Computed values

Compound  Space group  Method  Result
RbPbAt3  R3c  r²SCAN with spin-orbit coupling  spin splitting at the top of the valence band with the r2SCAN meta-GGA 71 meV; r²SCAN linear spin-splitting constant α_VBM 1.37 eV Å; proportion of Rashba-type spin texture at the VB edge calculated with r²SCAN 100 %; r2SCAN share of the spin texture along one axis near the VBM 50 %; overall weight of one spin axis in the VB-edge spin texture with the r2SCAN meta-GGA 50 %
monoclinic Pb3BiAuS5  Cm  r²SCAN with spin-orbit coupling  spin splitting at the top of the valence band with the r2SCAN meta-GGA 23 meV; r²SCAN linear spin-splitting constant α_VBM 0.53 eV Å; proportion of Rashba-type spin texture at the VB edge calculated with r²SCAN 87 %; r2SCAN share of the spin texture along one axis near the VBM 74 %; overall weight of one spin axis in the VB-edge spin texture with the r2SCAN meta-GGA 73 %
triclinic YBiB15C11N15H26Te3  P1  r²SCAN with spin-orbit coupling  spin splitting at the top of the valence band with the r2SCAN meta-GGA 0.000 meV; r²SCAN linear spin-splitting constant α_VBM 0.04 eV Å; proportion of Rashba-type spin texture at the VB edge calculated with r²SCAN 0.00 %; CB-edge spin splitting Δ_c from r2SCAN 87 meV; r2SCAN k-linear spin-splitting coefficient at the CBM 1.51 eV Å
orthorhombic La13Bi11O24Se12  Amm2  r²SCAN with spin-orbit coupling  spin splitting at the top of the valence band with the r2SCAN meta-GGA 3 meV; CB-edge spin splitting Δ_c from r2SCAN 0.000 meV; r2SCAN k-linear spin-splitting coefficient at the CBM 0.05 eV Å; proportion of Rashba-type spin texture at the CB edge calculated with r²SCAN 0.00 %; r2SCAN VBM valley splitting 3 meV
rhombohedral K4Cd4W3MoTe8Cl12  R3  r²SCAN with spin-orbit coupling  spin splitting at the top of the valence band with the r2SCAN meta-GGA 415 meV; CB-edge spin splitting Δ_c from r2SCAN 29 meV; r2SCAN VBM valley splitting 415 meV
triclinic Bi2Sb2C3H6Te5Cl2  P1  r²SCAN with spin-orbit coupling  spin splitting at the top of the valence band with the r2SCAN meta-GGA 145 meV; r²SCAN linear spin-splitting constant α_VBM 1.78 eV Å; proportion of Rashba-type spin texture at the VB edge calculated with r²SCAN 99 %; r2SCAN share of the spin texture along one axis near the VBM 58 %; overall weight of one spin axis in the VB-edge spin texture with the r2SCAN meta-GGA 56 %
monoclinic CsGa11Sb12  C2  r²SCAN with spin-orbit coupling  spin splitting at the top of the valence band with the r2SCAN meta-GGA 12 meV; r²SCAN linear spin-splitting constant α_VBM 0.57 eV Å; proportion of Rashba-type spin texture at the VB edge calculated with r²SCAN 0.00 %; CB-edge spin splitting Δ_c from r2SCAN 19 meV; r2SCAN VBM valley splitting 0.000 meV
monoclinic Ga16W2O24Se3S  Pm  r²SCAN with spin-orbit coupling  spin splitting at the top of the valence band with the r2SCAN meta-GGA 437 meV; CB-edge spin splitting Δ_c from r2SCAN 175 meV; r2SCAN VBM valley splitting 437 meV